Computed values

When one additional C atom incorporated in an amorphous Ru50Ta50 matrix (mean over cells, at the highest saddle of the easiest endless path) is calculated with r²SCAN (remark: a learned potential made the glass), the distance from C to the nearest host atom is 2.00 Å and the coordination number of C is 4.7.
We ran transition-state theory on optB88-vdW//r2SCAN+rVV10 on the reaction [C6H17N2Si]* + Mo(MeCp)(CO)2(NO) → [C6H17N2Si]Mo(MeCp)(CO)(NO)* + CO (Mo(MeCp)(CO)2(NO) = dicarbonyl(methylcyclopentadienyl)(nitrosyl)molybdenum) at a full inhibitor layer of bis(dimethylamino)dimethylsilane (bound by SiMe2(NMe2)2 → SiC6H17N2* + ½ H2; 2.0 per nm²) on bare Mo(110) (1.54 nm² cell, gas at 10 Pa) (remark: not checked against measurements; an unconfirmed saddle; with estimated vibrations) and found that its log10 of the rate constant of the reaction from the adsorbed state in s⁻¹ (250 °C) is -11.8.
We ran LAK on r2SCAN geometries on a Zn atom (bonded to 4 O; to 5 O without the defect; 2.64 Å from the defect) at an O vacancy (charge +2; the missing O was bonded to 1 In, 1 Ga and 2 Zn; nearest metals Ga at 2.0 Å, Zn at 2.1 Å, Zn at 2.6 Å, In at 2.7 Å and Zn at 3.2 Å) in amorphous phase of In-Ga-Zn-O with 1:1:4 cation stoichiometry (remark: such values missed their lab check; a learned potential made the glass; includes a lasting rearrangement of the glass) and found that its quadrupole coupling C_Q of ⁶⁷Zn is -17.5 MHz.
We ran r2SCAN with HSE06 band edges on the Ar interstitial in sapphire (Al2O3) (remark: the carriers may be the host's own; a lower state may be missing; a further charge may be stable) and found that its highest stable charge is 3 e.
When Cl substituting for As in cubic GaAs (charge +1, spin 1/2, about C3v symmetry, nucleus: Cl with 3 Ga at 2.58 to 2.60 Å, part of the defect, 3.04 Å from the atom with the most spin) is calculated with DD-PBE0 on HSE06 geometries (remark: this charge is never the stable one; the isotropic part lacks core polarization), the isotropic ³⁵Cl hyperfine coupling a is 135 MHz and the axial ³⁵Cl hyperfine coupling b (A∥ = a + 2b) is 5.90 MHz.
When an O atom (bonded to 3 In and 1 Ga; 2.70 Å from the defect) at interstitial H (charge -1; as H on metal; nearest metals In at 1.9 Å, In at 2.0 Å, Ga at 3.0 Å, In at 3.1 Å and In at 3.4 Å) in amorphous oxide of In and Ga in the atomic ratio 3:1 is calculated with r²SCAN (remark: not checked against measurements; a learned potential made the glass; usually not the lowest form at this charge; includes a lasting rearrangement of the glass; without the cell's charged background, about 0.2 eV higher per unit of positive charge; with the core hole its sign may differ), the initial-state O 1s binding-energy shift (relative to its element's mean in the defect-free film) is 0.55 eV and the initial-state O 1s binding-energy shift (relative to the same atom without the defect) is -0.04 eV.
When P-doped Σ9 (114)[1-10] symmetric tilt grain boundary of fcc Rh (preferred interstitial site, areal solute density 1/1.23 nm⁻²) is calculated with r²SCAN (remark: this method missed its lab check), the segregation energy from a substitutional site in bulk Rh (negative if bound) is -0.60 eV.
We ran r2SCAN+rVV10 on a slab model of the orthorhombic Pca21 Hf0.5Zr0.5O2 (001) surface (free-standing, 6 cation layers) (P ∥ c, alternating Hf/Zr planes, 1×2 cell, 1 OH⁻ (+ face) and 1 H⁺ (− face) adsorbed per 53 Å²) (remark: not checked against measurements; sensitive to the arrangement of H) and found that its vacuum level at the polarization's positive face minus that at its negative face is 1.03 eV.
When the elementary step Zn(C2H5)2Cl* + * → Zn(C2H5)2* + Cl* on Ru(0001) is calculated with harmonic transition-state theory on RPBE//rev-vdW-DF2 (remark: a reactant or product has no intact minimum; further bonds break past the saddle), the log10 of the forward rate constant in s⁻¹ (200 °C) is 11.5, the log10 of the forward rate constant in s⁻¹ (300 °C) is 11.7 and the log10 of the forward rate constant in s⁻¹ (400 °C) is 11.8.
When gaseous SiH3(NHMe) (name: (methylamino)silane) is calculated with ωB97X-D3(BJ), the Hirshfeld charge on the Si atom is 0.34 e, the Hirshfeld charge on each lone H on the central Si is -0.08 e and the Hirshfeld charge on the methylamido ligand is -0.09 e.
When CH3N(CH)CH3* on Al/Rh-terminated RhAl(110) is calculated with RPBE//rev-vdW-DF2 (remark: the same calculation in rev-vdW-DF2 missed its lab check), the formation energy (against CH4(g), NH3(g) and H2(g)) is 3.91 eV.
When the Ti interstitial in diamond cubic Si [Fd-3m] is calculated with r2SCAN with HSE06 band edges (remark: a lower state may be missing), the lowest stable charge is 0.00 e.
When gaseous Si(NMe2)3(hfac) (hfac: hexafluoroacetylacetonato) is calculated with PBE0-D3(BJ), the Si-N distance (centre to ligand) is 1.697 Å, the shortest Si-O distance (centre to ligand) is 1.706 Å, the longest Si-O distance (centre to ligand) is 3.446 Å, the intrinsic atomic orbital charge on the central Si is 1.56 e and the Bader charge on the central Si is 3.18 e.
When the first TS on the Si–Ge cleavage pathway for F⁻ attack on the SiGe model cluster Si(SiH3)2(OH)-GeH3 in aqueous solution (3 further explicit waters, etchant at 1 mol/L, associative path; at this point: Si-F forms) is calculated with ωB97M-V/SMD//B3LYP-D4, the Si-Ge Wiberg bond order (bond to the leaving group) is 0.88, the intrinsic atomic orbital charge on the central Si is 0.66 e, the intrinsic atomic orbital charge on the leaving Ge is 0.11 e and the Si-F Wiberg bond order (forming bond) is 0.16.
We ran r2SCAN+rVV10 on NH3 on hydroxylated wz-ZnO(10-10) (3.0 terminal OH, 3.0 bridging OH, 3.0 H2O per nm²) (molecular adsorption, coverage 0.75 nm⁻²) (remark: not checked against measurements) and found that its adsorption energy (negative if bound) is -0.57 eV.
We ran RPBE on body-centered cubic V and found that its lattice constant a is 3.0211 Å. In experiments on it, a = 3.03 Å (bcc).
When interstitial Cl in Mo3Si [Pm-3n] is calculated with r²SCAN (remark: not checked against measurements; a host atom left its site as it relaxed), the formation energy relative to that of Cl's most stable site (extreme Mo-rich limit, where a native defect costs no energy) is 4.65 eV, the formation energy relative to that of Cl's most stable site (extreme Si-rich limit, where a native defect costs no energy) is 4.24 eV and the formation energy relative to that of Cl's most stable site (chemical potentials midway between their two extremes) is 3.75 eV.
When a surface Cu atom (bonded to H and 9 Cu; 0.1 Å above the adsorbate-free surface's top heavy atom; one of 3 alike) beside the adsorbed product of the step aniline → NHPh* + H* (aniline dissociates at a bond to H) on clean Cu(111) surface (at a coverage of 1.14/nm²) is calculated with PBEsol ΔSCF on r2SCAN+rVV10 geometries (remark: its lab check passed, but had no case like this; the product may have lower forms), the core-level Cu 2p3/2 binding energy (from the Fermi level, calibrated to one measured line) is 932.73 eV and the core-level Cu 2p3/2 binding-energy shift (relative to the substrate's own line) is -0.08 eV.
When an In atom (bonded to 5 O at 2.09 to 2.41 Å) in InGaZnO4 (amorphous) (pristine structure from quench run 6) is calculated with r²SCAN (remark: such values missed their lab check, which had only other elements; a learned potential made the glass), the quadrupole coupling C_Q of ¹¹⁵In is -239 MHz and the field-gradient asymmetry η is 0.17.
We ran B2GP-PLYP-D3(BJ)//ωB97X-D3(BJ) on the gas-phase dissociative electron attachment e⁻ + Si(CH2SiMe3)(OMe)3 → Si(OMe)3 + CH2SiMe3⁻ (remark: not checked against measurements) and found that its thermochemical threshold energy at 0 K is 3.38 eV.
We ran LAK on r2SCAN geometries on Bi-substituted SiGe (F-43m, 3.12% Bi occupancy on the Si site, 7.3×10²⁰ cm⁻³) (ordered alloy supercell, periodic charge-neutral doping, pristine r2SCAN lattice constants, SOC not included) (remark: the same calculation in HSE06 missed its lab check) and found that its optical effective mass (undoped host with as many electrons in rigid bands) is 0.376 m_e and its unscreened plasma energy (undoped host with as many electrons in rigid bands) is 1.64 eV.
When one W atom on a free-standing pristine HfSe2 monolayer with the octahedral 1T structure is calculated with RPBE on r2SCAN+rVV10 geometries (remark: not checked against measurements), the barrier to pass through the sheet from where it lands is 1.36 eV.
We ran r2SCAN-D4//ωB97X-D3(BJ) on the gas-phase electron-impact dissociative ionization ZrOI + e⁻ → O⁺ + ZrI + 2e⁻ (remark: not checked against measurements; a ground state's spin is unsure) and found that its thermochemical threshold energy at 0 K is 21.51 eV.
We ran ωB97X-D3(BJ) on gaseous Ni(CO)2(NMe3) (name: dicarbonyl(trimethylamine)nickel) and found that its Hirshfeld charge on the Ni atom is -0.06 e, its Hirshfeld charge on each carbonyl ligand is -0.09 e and its Hirshfeld charge on the trimethylamine ligand is 0.24 e.